First-principles data

SevenNet-l3i5+D3(BJ) (machine-learned potential) predicts that Cd4GeSiO8 in P2/m, No. 10 has a ΔEf of -1.54 eV/atom.
HSE predicts that ZrCu4Al8 in I4/mmm, No. 139 (remark: doubtful: it includes the strain energy of another functional's geometry) has a ΔEf of -0.27 eV/atom.
GGA-PBEsol gives Ti6NiS2 in P-62m, No. 189 a ΔEf of -0.89 eV/atom.
r²SCAN predicts that CrAgTe4 in P2/m, No. 10 (remark: doubtful: it includes the strain energy of another functional's geometry) has a ΔEf of -0.17 eV/atom.
PET-OMat-S (machine-learned potential) gives TaNbW4Mo2 in P-4m2 a ΔEf of -0.09 eV/atom.
GGA-PBEsol gives SrPdIn in Pnma, No. 62 a ΔEf of -0.66 eV/atom.
rVV10 gives Cu2Sn3ZnO6 in P4mm, No. 99 a ΔEf of -1.08 eV/atom.
WC gives Bi6O8Se in R-3, No. 148 (remark: doubtful: it includes the strain energy of another functional's geometry) a ΔEf of -1.11 eV/atom.